T-phase (P42/nmc) Hf0.5Zr0.5O2 (001) film with 2 layers of metal ions and vacuum on both sides, clean symmetry-constrained slab with alternating Hf and Zr planes, indexed to a 3.6 Å × 3.6 Å × 5.2 Å cell; one-shot HSE06 on r²SCAN+rVV10 orbitals and geometries (remark: not checked against measurements; keeps its phase only while its symmetry is held); surface energy (mean of both faces): 1.18 J/m2; energy relative to the bulk monoclinic (P21/c) phase: 1069.0 meV per cation
a free-standing (001) film of 6 cation layers cut from monoclinic (P21/c) HfO2, at +3% biaxial strain, bare; LDA on r²SCAN+rVV10 geometries (remark: not checked against measurements); surface energy (mean of both faces, relative to the equally strained crystal): 1.95 J/m2; energy relative to the bulk monoclinic (P21/c) phase without strain: 685.5 meV per cation; energy of the equally strained crystal that it was cut from relative to the bulk monoclinic (P21/c) phase without strain: 118.1 meV per cation; magnitude of the difference between its faces' vacuum levels: 0.00 eV
isolated slab with 4 metal-atom layers built from bulk ferroelectric Pca21 ZrO2 in the (010) orientation, uncapped clean surfaces, c-axis polar; r²SCAN+rVV10 (remark: not checked against measurements); surface energy (mean of both faces): 2.07 J/m2; energy relative to the bulk monoclinic (P21/c) phase: 902.2 meV per cation; energy of the crystal that it was cut from relative to the bulk monoclinic (P21/c) phase: 34.8 meV per cation; magnitude of the difference between its faces' vacuum levels: 0.00 eV
Ir(2 2 1) surface (Fm-3m), vicinal to (111), no surface reconstruction; r²SCAN+rVV10 on rescaled PBEsol geometries (remark: not checked against measurements); surface energy: 3.24 J/m2
a free-standing (110) film of 4 cation layers cut from rutile (P42/mnm) TiO2, 2×1 cell, with 1 H2O taken up on each face per 38 Å² cell; r²SCAN on r²SCAN+rVV10 geometries (remark: the same calculation in r2SCAN+rVV10 missed its lab check); surface energy (mean of both faces, relative to the crystal and free H2O at 0 K): 0.24 J/m2; energy change from the bare film (per H2O taken up, negative if favorable): -0.854 eV
a free-standing (10-10) film of 2 cation layers cut from hexagonal (P-3m1) La2O3, indexed on a 3.9 × 3.9 × 6.1 Å cell, bare; r²SCAN+rVV10 (remark: not checked against measurements; it may have no barrier to the lower form; only metastable); surface energy (mean of both faces): 1.57 J/m2; energy relative to the bulk hexagonal (P-3m1) phase: 1166.3 meV per cation; energy above the lowest structure found for this film: 363 meV per cation; magnitude of the difference between its faces' vacuum levels: 0.00 eV
free-standing wurtzite (P6_3mc) GaN(0001) slab with 4 cation layers, 2×2 periodicity, ion pairs adsorbed at 3 per 35 Å², OH⁻ on the positive side and H⁺ on the negative side; r²SCAN+rVV10 (remark: not checked against measurements); surface energy (mean of both faces, relative to the crystal and free H2O at 0 K): 0.31 J/m2; energy relative to the bulk wurtzite (P63mc) phase and free H2O at 0 K: 86.0 meV per cation